Computed values

crystal, space group, system, functional, remark, CBM depth below vacuum [eV]
2H-WSSe, -, "two-dimensional crystal, thickness of 2 layers", DFT (LDA), doubtful, 4.86
ScSbSe2Te, R3m, "sheet, 1 layer", DFT (r2SCAN), doubtful, 4.83